Computed values

With optB88-vdW//r2SCAN+rVV10, we obtain for the reaction [C5H7O2]* + HfCp2Cl2 → Cl* + [C5H7O2]Hf(C5H5)2Cl* (HfCp2Cl2 = dichlorobis(cyclopentadienyl)hafnium) at a full inhibitor layer of acetylacetone (enol) (bound by Hacac → C5H7O2* + ½ H2; 2.7 per nm²) on clean (111) surface of copper (supercell area of 1.48 nm²) (remark: not checked against measurements; a product has no bond to the surface, and might desorb) a reaction energy to the adsorbed products, relative to the separated reactants of -1.64 eV. With HSE06 on r2SCAN geometries, we obtain for an O atom (bonded to 2 Ga and 1 Zn; 3.12 Å from the defect) at an O vacancy (charge +2; the missing O was bonded to 2 In, 1 Ga and 1 Zn; nearest metals Zn at 1.9 Å, In at 2.3 Å, In at 2.5 Å, Ga at 2.5 Å and Ga at 3.6 Å) in amorphous oxide with a metal composition of In:Ga:Zn = 10:1:1 (remark: such values missed their lab check; a learned potential made the glass) an electric quadrupole coupling constant C_Q of the O-17 nucleus of 4.69 MHz. With r2SCAN+rVV10, we obtain for trisilylamine adsorbed on bare Mo(110) (0.89 intact molecules per nm²) (remark: partly dissociated, with a bond stretched by over 18%; at best metastable, as a reacted form is lower in r2SCAN+rVV10) a surface deformation energy of 0.32 eV, an adsorbate distortion energy of 4.66 eV, an interaction term of the adsorption energy, with adsorbate and surface in their deformed geometries of -10.97 eV and an adsorption energy contribution from nonlocal vdW correlation of -0.78 eV. With ωB97M-V//PBE0-D3(BJ), we obtain for the gas-phase reaction PCl2 → PCl + Cl a ΔH_diss(298 K) of the bond of 331.9 kJ/mol, a Gibbs free energy change of the reaction at 298 K and 1 bar of 298 kJ/mol, a Gibbs free energy change of the reaction at 500 K and 1 bar of 274 kJ/mol and a Gibbs free energy change of the reaction at 700 K and 1 bar of 251 kJ/mol. Calculations on the dissociation of Ta(NH₃)Br₄* into Ta(NH₃)Br₃* and Br* on N-terminated ε-TaN(101̄1) with r2SCAN+rVV10//rev-vdW-DF2 (remark: the same calculation in rev-vdW-DF2 missed its lab check) yield an Ea from the adsorbed reactant of 0.00 eV. With LAK on r2SCAN geometries, we obtain for an O atom (bonded to 2 In and 2 Zn; 3.81 Å from the defect) at interstitial H (charge +1; as a hydroxyl; nearest metals Zn at 2.4 Å, Zn at 2.6 Å, Zn at 2.6 Å, In at 2.7 Å and In at 2.8 Å) in amorphous In-Zn-O with In:Zn = 1:2 (remark: such values missed their lab check; a learned potential made the glass) an electric quadrupole coupling constant C_Q of the O-17 nucleus of 2.04 MHz. Calculations on the reaction SnCl4(g) → SnCl3* + Cl* (dissociative adsorption) at two top atoms that surface each other across a trough (bare Si and bare Si) on H/Si(110) surface, H-covered everywhere but the reaction site (surface supercell of 1.25 nm²) with HSE06-D3(BJ)//r2SCAN+rVV10 (remark: not checked against measurements) yield an energy of the product relative to the separated reactants of -3.38 eV. With ωB97M-V//ωB97X-D3(BJ), we obtain for the gas-phase EI fragmentation SFCl + e⁻ → [SF]⁺ + Cl + 2e⁻ (remark: not checked against measurements) a thermodynamic energy threshold E_thr at 0 K of 13.00 eV. With r2SCAN meta-GGA, we obtain for an O atom (bonded to 3 In and 1 Zn; 3.56 Å from the defect) (the lower in shift of 2 such) at interstitial H (charge -1; as H on metal; nearest metals In at 1.7 Å, Ga at 1.9 Å, Ga at 2.9 Å, In at 3.4 Å and In at 3.5 Å) in amorphous-phase InGaZnO₄ (remark: not checked against measurements; a learned potential made the glass; usually not the lowest form at this charge; without the cell's charged background, about 0.2 eV higher per unit of positive charge; with the core hole its sign may differ) an O 1s binding energy shift without final-state effects, relative to the O average in the defect-free film of -0.35 eV and a defect-induced initial-state shift in the O 1s binding energy of the same atom of 0.15 eV. With PBE0-D3(BJ)//ωB97X-D3(BJ), we obtain for gaseous ZrH2Cl (name: chlorodihydridozirconium) (remark: not checked against measurements; a structure keeps a stray imaginary mode; a ground state's spin is unsure) an electron affinity (adiabatic) of 1.11 eV. Calculations on thermally activated ALD of Ru on ruthenium (0001) with a Ru(CH₂CHCH₂)₂(η⁴-1,5-cod) half-cycle followed by the HCOOH half-cycle (doses: 10 Pa for 2 s then 100 Pa for 10 s, with 5 s purges, cod: 1,5-cyclooctadiene) with a mean-field microkinetic model on optB88-vdW//rev-vdW-DF2 (worse than guessing on published processes) (remark: this model missed its lab check; the model has no sink for the precursor's carbon, so any that stays limits growth) yield an onset temperature of the ALD window in a scan from 50 to 400 °C of 400 °C. Calculations on NH₂N adsorbed on the Ir(111) surface with rev-vdW-DF2 yield a net QTAIM charge on the adsorbate of -0.37 e, a ΔΦ_ads at an area of 1.03 nm² per adsorbate of -0.73 eV and a top harmonic vibrational frequency of the adsorbed species of 3437 1/cm. Calculations on polar orthorhombic HfO₂ (space group 29) with a cation-site Si fraction of 6.25% ((111) film, 0% biaxial strain, Hf₃₀Si₂O₆₄ SQS cell, single domain, axis 1 = long axis, axis 3 ∥ P (fluorite reference)) with r2SCAN+rVV10 (remark: not checked against measurements) yield a clamped-film piezoelectric coefficient d33,f along the film normal of -2.74 pm/V. Calculations on a surface Zn atom (bonded to 3 O, and to N of the adsorbate; 0.2 Å above the adsorbate-free surface's top heavy atom) beside the adsorbed product of the step Hf(NMe2)3* → Hf(NMe2)2* + NMe2* (earlier: Hf(NMe2)4 dissociates at its bond to NMe2) on pristine wurtzite ZnO(101̄0) (at a coverage of 0.75/nm²) with r2SCAN+rVV10 (remark: the product may have lower forms) yield a min. Zn-O bond distance of 1.99 Å, a longest Zn-O bond distance of 2.07 Å and a substrate–adsorbate bond distance d(Zn–N) of 2.08 Å. Calculations on glide on (111) with slip vector 1/6[112̄] in indium phosphide InP (F4̄3m, No. 216) (slip between the narrowly spaced planes (glide set), biaxial in-plane strain of −2%) with PBEsol on r2SCAN geometries (remark: not checked against measurements) yield a γus (normal relaxation only) of 1177 mJ/m² and a GSFE at full slip (normal relaxation only) of 17.8 mJ/m². Calculations on gaseous AlH(NCO) (name: hydrido(isocyanato)aluminium) with binary-encounter-Bethe (BEB) theory on Hartree-Fock orbitals with an ωB97M-V threshold (remark: not checked against measurements) yield a peak value of the total electron ionisation cross-section Q_ion of 7.51 Å² and an incident electron energy at maximum ionization cross section of 74 eV. Calculations on the gas-phase reaction Al(CH2CHCH2)Cl2 → Al(CH2CHCH2)Cl + Cl with CCSD(T)//PBE0-D3(BJ) (remark: not checked against measurements) yield a reaction enthalpy at 298 K of 480.1 kJ/mol. With ωB97M-V//ωB97X-D3(BJ), we obtain for gaseous C3H6 (name: propene) a C 2p weight in the hole orbital created by vertical ionization of 90 %, a H 1s weight in the hole orbital created by vertical ionization of 7 % and a r_rms (ionized orbital, vertical ionization) of 1.4 Å. With CCSD(T)//ωB97X-D3(BJ), we obtain for the gas-phase dissociative ionization e⁻ + SiO(OH)2 → SiO(OH) + OH⁺ + 2 e⁻ (remark: not checked against measurements) a thermodynamic energy threshold E_thr at 0 K of 18.36 eV. Calculations on a Cu-for-Si substitution in nickel silicide Ni₂Si (Pnma, No. 62) with DFT (PBEsol) (remark: not checked against measurements) yield a defect formation energy relative to the lowest-energy Cu site at the Ni-rich limit where a native defect becomes spontaneous of 0.00 eV, a defect formation energy relative to the lowest-energy Cu site at the Si-rich limit where a native defect becomes spontaneous of 2.28 eV and a formation energy relative to the most stable Cu site, at the midpoint of the chemical potential range of 0.65 eV. Calculations on the [Co(C₆H₅O₇)(H₂O)₃] species in an aqueous medium (octahedral, singlet, ligand bound by 1 alcohol O and 2 carboxyl O, protonated at carboxyl O; ligand, in any protonation state: citrate) with B3LYP-D4/C-PCM with no outer waters yield a bond length from Co to the ligand's alcohol O of 1.842 Å, a bond distance from cobalt to the nearest carboxyl oxygen of the ligand of 1.869 Å, a longest Co–O coordination bond length to a carboxyl donor atom of 1.874 Å, a shortest Co–Ow bond distance of 1.965 Å and a greatest cobalt–oxygen bond length to an aqua ligand of 1.985 Å. With RPBE//PBE0-D3(BJ), we obtain for the gas-phase reaction cyclo[C(CH2CH3)(SiI3)CHCHCHCH] → cyclo[C(CHCH3)CHCHCHCH] + SiHI3 (remark: not checked against measurements) a reaction enthalpy at 298 K of 46.9 kJ/mol. Calculations on an As-for-Al substitution in α-Al₂O₃ (R3̄c, No. 167) (charge state +2, free-carrier scattering neglected, defect concentration 1 × 10²⁰ cm⁻³, directionally averaged) with PBEsol (partly with r2SCAN force constants) + T-matrix and Boltzmann transport (remark: the same calculation in r2SCAN missed its lab check on dopants that give free carriers) yield a lattice thermal conductivity κL at 300 K in the mass-only approximation for defect scattering of 31.3 W m⁻¹ K⁻¹. Calculations on MoO2Cl2 adsorbed on a full inhibitor layer of acetic acid (bound by AcOH + OH* → C2H3O2* + H2O; 3.9 per nm²), less one molecule per cell, on amorphous Ta2O5 with 4.7 OH per nm² (1.27 nm² cell, gas at 10 Pa) with transition-state theory on ωB97M-V//r2SCAN+rVV10 (remark: not checked against measurements; one patch of a glass that a learned potential made; the slab has a lower form; with estimated vibrations) yield a log10 of the equilibrium site occupancy (fraction of sites) by the intact molecule at 400 °C, neglecting reactions of -1.3. Calculations on a Zn atom (bonded to 4 O; to 5 O without the defect; 2.62 Å from the defect) at an O vacancy holding two H (charge +2; as one H on metal and a hydroxyl; the missing O was bonded to 3 In and 1 Zn; nearest metals In at 2.0 Å, In at 2.5 Å, In at 2.6 Å, Zn at 2.6 Å and In at 3.6 Å) in amorphous oxide with a metal composition of In:Ga:Zn = 5:1:3 with r2SCAN meta-GGA (remark: not checked against measurements; a learned potential made the glass; without the cell's charged background, about 0.2 eV higher per unit of positive charge; with the core hole its sign may differ) yield a Zn 1s binding energy shift without final-state effects, relative to the Zn average in the defect-free film of 0.50 eV and a defect-induced initial-state shift in the Zn 1s binding energy of the same atom of 0.71 eV. Calculations on the Ti-on-Mo substitutional defect at a C11b MoSi₂ (112)/[11̄0] symmetric tilt boundary (4.89 at/nm² of solute) with LAK + Landauer transport (remark: the same calculation in r2SCAN missed its lab check on pure metals' clean boundaries; may not be converged; sensitive to the cell, as the crystal has few channels) yield an added area-specific resistance vs. the undoped boundary of 16.0 fΩ m², a RA product of 32.4 fΩ m², an average reflection probability R of 79.0 % and a Landauer–Büttiker conductance per unit area of 0.02440 ×10¹⁵ S/m². Calculations on Te-substituted HfO₂ with the tetragonal P42/nmc structure and an Te cation fraction of 12.5% (zero stress, one Hf₂₈Te₄O₆₄ special quasirandom structure (SQS)) with r2SCAN+rVV10 (remark: the tetragonal cell is distorted, and is tetragonal only on average) yield a mass density of 9.841 g cm⁻³ and an effective polar phonon frequency of 241 1/cm. With r2SCAN molecular dynamics, we obtain for one impact of a neutral 25 eV Ar atom on chlorinated monoclinic HfO2(-111), with 2.3 terminal Cl and 6.9 bridging Cl per nm² (incident along the normal, aimed at a point 0.1 Å from the highest atom, which is Cl, on a line that passes 0.07 Å from Cl 2.1 Å above the top and 0.70 Å from Hf 0.2 Å below the top, slab at 0 K, depths below the host's highest atom, negative above it) (remark: one trajectory, not a mean) an instantaneous penetration depth of the projectile at 78.6 fs of -3.62 Å, an instantaneous penetration depth of the projectile at 115.4 fs of -4.01 Å, an instantaneous penetration depth of the projectile at 154.4 fs of -4.42 Å and an instantaneous penetration depth of the projectile at 193.4 fs of -4.83 Å. Calculations on Pt(CH3)3Cp adsorbed on Si-terminated PtSi(011) (axes b < a < c) with RPBE//rev-vdW-DF2 (remark: the same calculation in rev-vdW-DF2 missed its lab check) yield a formation energy (against Pt(CH3)3Cp(g)) of 0.12 eV and an energy of formation from Pt(s), CH₄(g) and H₂(g) of 10.20 eV. With PBE0-D3(BJ), we obtain for the gas-phase reaction Ge(Me-amd)2 → Ge(Me-amd) + Me-amd (Me-amd: N,N'-dimethylacetamidinato) a shortest Ge-N distance to the leaving ligand in the reactant of 1.983 Å, a longest Ge-N bond length to the leaving ligand in the reactant of 2.244 Å, a sum of Wiberg-Mayer bond orders to the leaving ligand of 1.03, a Q_Bader(L), L = leaving ligand, reactant geometry of -0.59 e and an unrelaxed electronic dissociation energy of 346 kJ/mol. With RPBE + defect scattering theory, we obtain for a Cl-for-Al substitution in intermetallic Ru₂Al₃ (I4/mmm, No. 139) (Al 4e site) (remark: not checked against measurements) an average residual resistivity per at.% over crystal directions, dilute limit of 26.6 μΩ cm per at.%. Calculations on the gas-phase EI fragmentation SiS₂ + e⁻ → [SiS]⁺ + S + 2e⁻ with r2SCAN-D4//ωB97X-D3(BJ) (remark: not checked against measurements) yield a thermodynamic energy threshold E_thr at 0 K of 14.08 eV.